Simulation summary

Within r²SCAN, Ru [P63/mmc, no. 194] (biaxial tension, εxx = εyy, σzz = 0, z ⊥ (11-20)) (remark: past the first instability in r2SCAN) is found to have a ΔV/V0 at 8% biaxial strain of 12.2 %, a ΔV/V0 at 10% biaxial strain of 15.4 %, a ΔV/V0 at 12% biaxial strain of 18.5 %, a ΔV/V0 at 14% biaxial strain of 21.4 %, a ΔV/V0 at 15% biaxial strain of 22.7 % and a ΔV/V0 at 16% biaxial strain of 21.9 %.